[r2SCAN+rVV10] Zr2Sc3K3O10 (Ama2, No. 40): crystal density = 3.56 g/cm3, E_hull (compound itself excluded from the hull) = 25 meV per atom, atomization energy per atom = 6.42 eV atom⁻¹
[DFT-r2SCAN] Al8Au4Ca (I4/mmm, No. 139): crystal density = 7.65 g/cm3, E_hull (compound itself excluded from the hull) = 197 meV per atom, atomization energy per atom = 3.75 eV atom⁻¹, total density of states (TDOS) at EF = 0.30 per eV per atom
[DFT-r2SCAN] Ba3Lu2W2O12 (P-4m2): crystal density = 7.79 g/cm3, E_hull (compound itself excluded from the hull) = 36 meV per atom, atomization energy per atom = 6.56 eV atom⁻¹
[DFT-r2SCAN] La2MoO6 (I-42m): crystal density = 5.23 g/cm3, E_hull (compound itself excluded from the hull) = 84 meV per atom, atomization energy per atom = 6.49 eV atom⁻¹
[DFT-PBE] Mn2NiAl (P4/mmm): crystal density = 6.83 g/cm3, E_hull (compound itself excluded from the hull) = 99 meV per atom, atomization energy per atom = 4.23 eV atom⁻¹, total density of states (TDOS) at EF = 0.96 per eV per atom
[r2SCAN+rVV10] Rb2LiGaF6 (Fm-3m): crystal density = 4.53 g/cm3, E_hull (compound itself excluded from the hull) = 6 meV per atom, atomization energy per atom = 4.30 eV atom⁻¹
[DFT-r2SCAN] EuAcO2Se (P3m1): crystal density = 7.76 g/cm3, atomization energy per atom = 5.80 eV atom⁻¹, total density of states (TDOS) at EF = 0.63 per eV per atom
[r2SCAN+U] ahrensite (iron orthosilicate): crystal density = 4.82 g/cm3, E_hull (compound itself excluded from the hull) = 15 meV per atom [measured: density 4.849 g/cm³ (γ (spinel), 296 K, X-ray diffraction)]
[DFT-PBE] perovskite holmium cobaltite: crystal density = 8.70 g/cm3, E_hull (compound itself excluded from the hull) = 17 meV per atom
[DFT-r2SCAN] IrTi2Sc2B5 (Cmcm, No. 63): crystal density = 6.47 g/cm3, E_hull (compound itself excluded from the hull) = 55 meV per atom, atomization energy per atom = 6.54 eV atom⁻¹, total density of states (TDOS) at EF = 0.20 per eV per atom
[r2SCAN+rVV10] SrCaP2Se6 (R3): crystal density = 3.99 g/cm3, E_hull (compound itself excluded from the hull) = 74 meV per atom, atomization energy per atom = 3.78 eV atom⁻¹
[DFT-r2SCAN] Cr3GeN (Pmc21, No. 26): crystal density = 6.46 g/cm3, E_hull (compound itself excluded from the hull) = 57 meV per atom, atomization energy per atom = 4.11 eV atom⁻¹, total density of states (TDOS) at EF = 0.63 per eV per atom
[DFT-PBE] La2SiO4Se (P2/c): crystal density = 5.61 g/cm3, E_hull (compound itself excluded from the hull) = 40 meV per atom, atomization energy per atom = 6.51 eV atom⁻¹ [measured: La2SiO4Se (orthorhombic, Pbcm): density 5.813 g/cm³ (single crystal, 111 K, calculated from X-ray cell)]
[DFT-r2SCAN] stannite CdCu2SiTe4: crystal density = 5.77 g/cm3, E_hull (compound itself excluded from the hull) = 7 meV per atom, atomization energy per atom = 3.06 eV atom⁻¹ [measured: density 5.8811 g/cm³ (tetragonal, calculated from X-ray cell)]
[r2SCAN+rVV10] potassium dichloroargentate (P-3m1, No. 164): crystal density = 3.63 g/cm3, atomization energy per atom = 3.11 eV atom⁻¹
[DFT-r2SCAN] MoB3P5 (P63mc, No. 186), without spin polarization: crystal density = 3.97 g/cm3, atomization energy per atom = 5.04 eV atom⁻¹
[DFT-r2SCAN] Zr7Ti (P-6m2): crystal density = 6.26 g/cm3, E_hull (compound itself excluded from the hull) = 40 meV per atom, atomization energy per atom = 5.52 eV atom⁻¹, total density of states (TDOS) at EF = 0.80 per eV per atom
[DFT-r2SCAN] calcite-type zinc carbonate: crystal density = 4.46 g/cm3, E_hull (compound itself excluded from the hull) = -99 meV per atom [measured: density 4.42 g/cm³]
[DFT-PBE] Ir4TmB4 (P42/n, No. 86): crystal density = 14.14 g/cm3, E_hull (compound itself excluded from the hull) = -23 meV per atom, total density of states (TDOS) at EF = 0.26 per eV per atom
[DFT-r2SCAN] Sn5Ni2K5As6 (P3m1, No. 156): crystal density = 4.58 g/cm3, E_hull (compound itself excluded from the hull) = 57 meV per atom, atomization energy per atom = 3.03 eV atom⁻¹, total density of states (TDOS) at EF = 0.28 per eV per atom
[r2SCAN+rVV10] HgCdTe2 (P-4m2): crystal density = 6.81 g/cm3, E_hull (compound itself excluded from the hull) = 5 meV per atom, atomization energy per atom = 2.10 eV atom⁻¹
[DFT-r2SCAN] Ru3Pa3Th4 (P63mc, No. 186): crystal density = 12.51 g/cm3, E_hull (compound itself excluded from the hull) = 27 meV per atom, atomization energy per atom = 6.55 eV atom⁻¹, total density of states (TDOS) at EF = 1.16 per eV per atom
[DFT-PBE] AlB2-type titanium diboride: crystal density = 4.50 g/cm3, atomization energy per atom = 6.99 eV atom⁻¹, total density of states (TDOS) at EF = 0.13 per eV per atom [measured: density 4.5 g/cm³ (whisker), cohesive energy 6.53 eV per atom (hexagonal, atomization energy from thermochemical data at 298 K)]
[DFT-r2SCAN] Tc3Ti3Ge2Si (P-62m, No. 189): crystal density = 7.73 g/cm3, E_hull (compound itself excluded from the hull) = -61 meV per atom, atomization energy per atom = 5.84 eV atom⁻¹, total density of states (TDOS) at EF = 0.30 per eV per atom